DFT results

| Compound | Symmetry | Theory | Remark | Result |
|---|---|---|---|---|
| CaY2P | R-3m | MACE-MPA-0 (machine-learned potential) | without LO-TO splitting | highest phonon wavenumber at q = 0 (without LO–TO splitting) 305 cm-1 |
| K2TeCl4 | I4/mmm, #139 | BEEF-vdW | - | mean atomic volume 34 Å^3/atom |